Calculations on a neutral Sc vacancy (next to 6 Al, 2 Ir and 6 Sc) in Sc4IrAl3 (Pmmm) (32-atom cell) with r²SCAN+SOC yield an average DOS within approximately ±0.4 eV of the Fermi level of 0.425 states/eV per atom.